First-principles data

reaction CH3C(CH3)CHC(CH3)CH3* → Hdmpd* + H* on Ru(10-15), Hdmpd: 2,4-dimethyl-1,3-pentadiene / harmonic transition-state theory on rev-vdW-DF2 (remark: this method missed its lab check on barriers) / log10 of the forward rate constant in s⁻¹ (200 °C) 12.3 / log10 of the forward rate constant in s⁻¹ (300 °C) 12.4 / log10 of the forward rate constant in s⁻¹ (400 °C) 12.4 / log10 of the backward rate constant in s⁻¹ (300 °C, per site at unit coverages) 5.8
CH2CCH(a) → CHCCH(a) + H(a) on the Mo(111) facet / harmonic transition-state theory on r2SCAN+rVV10//rev-vdW-DF2 (remark: the same calculation in rev-vdW-DF2 missed its lab check on barriers) / log10 of the forward rate constant in s⁻¹ (200 °C) 7.2 / log10 of the forward rate constant in s⁻¹ (300 °C) 8.3 / log10 of the forward rate constant in s⁻¹ (400 °C) 9.0 / log10 of the backward rate constant in s⁻¹ (300 °C, per site at unit coverages) 6.1